| crystal | case | functional | remark | result |
|---|---|---|---|---|
| amorphous InGaZnO4 of low density (5.24 g/cm³) | Ga atom (neighbours O at 1.91, 1.92, 1.95 and 2.12 Å; H at 1.57 Å; nearest metal Zn at 2.89 Å; 1.57 Å from the defect) at an O vacancy holding one H (charge -1; as H on metal; the missing O was bonded to 2 Ga and 1 Zn; nearest metals Zn at 1.5 Å, Ga at 1.7 Å, Ga at 2.1 Å, In at 3.3 Å and In at 3.8 Å) | HSE06 on r²SCAN geometries | such values missed their lab check; a learned potential made the glass; metals trap two of the electrons, and in HSE06 such forms are almost never as stable as charge +1 | ⁷¹Ga quadrupole coupling constant (C_Q) -17.5 MHz; asymmetry parameter η of the electric field gradient tensor 0.61 |
| gas-phase dissociative ionization e⁻ + SiMe(NH2)3 → Si(NH2)3 + CH3⁺ + 2 e⁻ | - | B2GP-PLYP-D3(BJ)//ωB97X-D3(BJ) | not checked against measurements | thermochemical threshold Eth(0 K) 13.70 eV |
| B–I pair (neutral atoms, isolated) | head-on impact, CM-frame energies, lowest electronic state obtained | scalar-relativistic Hartree-Fock | not checked against measurements | distance of closest approach at 1000 eV 0.4116 angstrom; distance of closest approach at 3000 eV 0.258 angstrom |
| Rh on W's site in free-standing monolayer 2H-WSe2 | - | HSE06 | a hybrid suits the metal reservoir poorly; not checked against measurements | E_f (q = 0, fcc Rh and bcc W references) 2.69 eV |
| the reaction MoO(NH)(OH)* → MoO(OH)* + NH* on Mo/N-terminated β-Mo2N(001) | - | RPBE//rev-vdW-DF2 | this method puts whole depositions too far uphill | reaction energy with each species adsorbed separately -0.30 eV |
| a free-standing (110) film of 8 cation layers cut from polar orthorhombic (Pca21) Hf0.5Zr0.5O2 | polar axis c, Hf and Zr in alternate planes, with 1 × (3 O replaced by 2 N) on each face per 37 Å² cell | r²SCAN+rVV10 | not checked against measurements | percentage change from bulk in the separation of cation layers 7 and 8 (labelled from the surface whose vacuum level is higher) -9.3 % |
| loss of one H atom from adsorbed CH2OH to the Mo(110) surface, leaving CHOH* and H* | - | harmonic transition-state theory on optB88-vdW//rev-vdW-DF2 | the same calculation in rev-vdW-DF2 missed its lab check on barriers | 200 °C forward rate constant, log10(k/s⁻¹) 7.0; 300 °C forward rate constant, log10(k/s⁻¹) 8.1; 400 °C forward rate constant, log10(k/s⁻¹) 8.8; base-10 logarithm of the per-site reverse rate constant in s⁻¹ at 300 °C and unit coverages 5.8 |
| α-AlF3(01-12) at its sixfold-coordinated site | ligand transfer F* + Zn(CH3)2 → CH3* + ZnF(CH3), which hands CH3 to a top Al atom (originally bonded to 6 F), surface unit cell of 1.92 nm² | RPBE//r²SCAN+rVV10 | r2SCAN+rVV10 missed its lab check on barriers; a higher saddle may lie on the way; a lower path may exist; the barrier may be largely the molecule's release from another site; the saddle may be that of another motion | ΔE‡ relative to the adsorbed state 1.79 eV; ΔETS (relative to the separated reactants) 1.69 eV; energy barrier of the back reaction from the adsorbed products -0.21 eV; maximum energy climb along the path through desorption, from any state to a later one 2.00 eV |